First-principles data

According to GGA-PBE, CuAl2-type CrSb2 (spin polarization neglected) has an a-axis length of 6.475 angstrom, a c lattice constant of 5.603 angstrom, a D_calc of 8.355 g cm⁻³ and an average nearest-neighbor distance of 2.805 angstrom. Experiment gives CrSb2 (loellingite, Pnnm) a density of 7.24 g/cm³. At the GGA-PBE level, In2AsSb [P3m1] (+3% axial strain in the [0001] direction) shows an a-axis length of 4.484 angstrom, a c lattice constant of 7.646 angstrom, a D_calc of 5.317 g cm⁻³, an average nearest-neighbor distance of 2.750 angstrom, a smallest first-neighbour distance of arsenic of 2.721 angstrom and a maximum distance from As to its first-shell neighbors of 2.737 angstrom. At the GGA-PBE level, KCuSeO6 [P312] (at 12 gigapascals) shows an a-axis length of 4.837 angstrom, a D_calc of 4.235 g cm⁻³, an average nearest-neighbor distance of 1.872 angstrom and an average distance from the Cu site to its 6 nearest neighbors of 1.884 angstrom. According to GGA-PBEsol, Tl2SbBi [P4/mmm] (+1% axial strain in the [001] direction) has an a-axis length of 4.721 angstrom, a c lattice constant of 5.231 angstrom, a D_calc of 10.53 g cm⁻³, an average nearest-neighbor distance of 3.339 angstrom, a smallest first-neighbour distance of thallium of 3.339 angstrom and a maximum distance from Tl to its first-shell neighbors of 3.523 angstrom.